DFT results

Task: estimate the PET-OMat-S (machine-learned potential) result for As₂Sc₃Se in P6₃/mmc.
Answer: stiffness matrix element C44 62.83 GPa, ν_VRH 0.236, longitudinal acoustic velocity (polycrystalline average) 5.532 km/s, transverse elastic wave velocity in the polycrystal 3.254 km/s and Debye temperature from elastic wave velocities 390.4 K

Q: What does PET-OMAD-S (machine-learned potential) give for intermetallic VRe₈ in I4/mmm?
A: The volume is 14.5 Å^3/atom.